DFT results

clean GaN(10-10) surface, C atom (bonded to 3 H and C) of intact adsorbed EtOH, coverage 1.01 per nm² by HSE06 ΔSCF on r2SCAN+rVV10 geometries (remark: its lab check passed, but had no case like this; at best metastable, as a reacted form is lower) => C 1s BE (vs. E_vac of the adsorbate-free surface, one-point calibration to experiment) 290.06 eV
gaseous trichloro(propyl)silane (Si(nPr)Cl3), C atom (bonded to 2 H and 2 C), isolated molecule by r2SCAN ΔSCF on r2SCAN+rVV10 geometries => C 1s core-electron binding energy (CEBE) relative to vacuum after calibration to a single measured line 291.01 eV, C 1s chemical shift referenced to the carbon atom bonded to 4 H in the free CH4 molecule 0.17 eV, C 1s BE shift, initial-state part (reference: C bonded to 4 H in gas-phase CH4) 1.07 eV, final-state term of ΔBE(C 1s) vs. gas-phase CH4 (reference C bonded to 4 H) -0.90 eV